{"formula": "Ba2HfZrO6", "sg": "P4/mmm", "case": "neutral O vacancy (next to 1 Hf and 1 Zr), 30-atom cell, from the pure elements", "xc": "DFT (PBE)", "defect formation energy [eV]": 6.53}
{"formula": "C15b ZrCu5", "case": "neutral Zr vacancy (V_Zr), 24-atom host supercell", "xc": "DFT (PBEsol)", "average outward relaxation of the first-neighbor shell around the defect [angstrom]": -0.005, "max. displacement of host atoms [angstrom]": 0.041}
{"formula": "Al3P2As", "sg": "Imm2", "case": "(010) surface, 17.6 Å film", "xc": "HSE06@PBE", "ionization potential [eV]": 5.94}
{"formula": "Li2HfF6 (lithium hexafluorohafnate)", "sg": "P-31m, No. 162", "case": "neutral Hf self-interstitial (Hf_i), 27-atom host supercell", "xc": "HSE06@PBE", "calculated widest gap in the density of states around EF [eV]": 5.596, "calculated HOMO-LUMO energy gap ΔEHL [eV]": 1.487}